Computed values

With HSE06, we obtain for Rb2AgNbO4 [No. 121] an electron effective mass of 0.59 m_e. With Stillinger-Weber (force field), we obtain for Cd2HgZn3S6 [No. 156] (+2% biaxial strain in the (10-10) plane) an energy relative to the unstrained cell of 7.252 meV/atom and a mean in-plane stress, positive in tension of 2.493 GPa.